First-principles data

monoclinic ZrHf$_{5}$N$_{6}$ [C2/m]
functional: WC
density of states within about 0.4 eV of the Fermi level: 0.297 states/eV per atom